Compound & Space group & System & Functional & Remark & Result \\
\hline
gaseous Zr(vinyl)(OMe)3⁻ & - & doublet, anion of: trimethoxo(vinyl)zirconium & ωB97X-D3(BJ) & the ion is at best metastable & sum of Hirshfeld atomic spin populations within each methoxy group 0.04 \\
Ge(111) with an adlayer of H & - & band of the symmetric As-H stretch of AsH2 bonded to Ge (one mode per cell) at the reacting site after the step AsH3(g) + H* → AsH2* + H2(g) (at a surface Ge atom), 1.2 nm² supercell & r²SCAN+rVV10 & not checked against measurements; this method's intensities are noisy on Si and Ge, and weak ones by twofold or more; the product may have lower forms & IR intensity per cell from the dynamic dipole normal to the surface 2.6 km/mol \\
bare C54-TiSi2(001) & - & surface Ti atom (bonded to 8 Si, and to Cl of the adsorbate; level with the adsorbate-free surface's top heavy atom; one of 2 alike) beside reacted TaCl5 (split into Cl4Ta (on Si and Ti) and Cl (on Ti)), coverage 0.64 per nm² & RPBE ΔSCF on r²SCAN+rVV10 geometries & its lab check passed, but had no case like this; the thin slab distorts; the surface is metastable, as it has a lower form; its calibration, in a metal, may not carry over; other products may be lower & Ti 2p3/2 BE (vs. EF, one-point calibration to experiment) 453.94 eV \\
Ca5Ag3 & I4/mcm & r2SCAN structure & PBEsol + Boltzmann transport with a constant mean free path & the same calculation in r2SCAN missed its lab check & ordinary low-field Hall coefficient RH for B ∥ a at 295 K (negative for electrons) -7.43 ×10⁻¹⁰ m³/C; normal Hall coefficient at 295 K in a weak magnetic field parallel to c (negative for n-type conduction) 0.082 ×10⁻¹⁰ m³/C; direction-averaged ordinary low-field Hall coefficient RH at 295 K (negative for electrons) -4.92 ×10⁻¹⁰ m³/C \\
gas-phase ligand exchange between MoOCl₄ and AlH₃ to form MoH(O)Cl₃ and AlH₂Cl & - & - & PBE0-D3(BJ)//ωB97X-D3(BJ) (ωB97X-V for some structures) & not checked against measurements & enthalpy of the singlet transition state for step 2 of 2 relative to the separated reactants at 298 K -93.0 kJ/mol \\
cyclo[C(CHCH3)CHCHCHCH] adsorbed on Si-terminated NiSi2(111) & - & - & RPBE//rev-vdW-DF2 & the same calculation in rev-vdW-DF2 missed its lab check on binding energies & harmonic ΔG_ads at 200 °C, 10 Pa 0.59 eV; harmonic ΔG_ads at 300 °C, 10 Pa 0.89 eV; harmonic ΔG_ads at 400 °C, 10 Pa 1.19 eV \\
an As dangling bond (backed by one Al, one Ga and one In) near the interface of Al2O3 on As-terminated In0.5Ga0.5As(001) & - & 1.1 Å into the In0.5Ga0.5As from interface 1, the upper As-terminated (001) face of In0.5Ga0.5As against Al2O3, total charge +1, reaction: As-H + H in a bond of the channel → bare As + H2 & HSE & one path at one site in one model; the bonds that change differ from those named; not checked against measurements & E(initial) − E(neutral DB) − E(H₂, gas) − E(hole at In₀.₅Ga₀.₅As VBM) -0.53 eV; relative TS energy (reference: neutral dangling bond alone + H₂ gas + hole at Ev of In₀.₅Ga₀.₅As) 0.83 eV; E_final − [E(isolated DB⁰) + E(H₂, gas) + E(h⁺ at In₀.₅Ga₀.₅As VBM)] -0.25 eV \\
Ir₃HfB₄ & #176 & structure optimized with r2SCAN & r²SCAN with spin–orbit coupling + Boltzmann transport with a constant relaxation time & the same calculation in r2SCAN missed its lab check on Hall coefficients for a constant mean free path; so anisotropic that a polycrystal's value can lie far from the mean & ordinary low-field Hall coefficient RH for B ∥ a at 295 K (negative for electrons) -6.02 ×10⁻¹⁰ m³/C; normal Hall coefficient at 295 K in a weak magnetic field parallel to c (negative for n-type conduction) 1.06 ×10⁻¹⁰ m³/C; direction-averaged ordinary low-field Hall coefficient RH at 295 K (negative for electrons) -3.66 ×10⁻¹⁰ m³/C \\